Computed values

At the DFT (PBEsol) level, Sr2Ca2MgAg in P-1 (remark: doubtful: the cell and its end members may not have kept one structure) shows an energy of mixing from SrCaAg and SrCaMg in the C2/m structure of 15.31 meV/atom.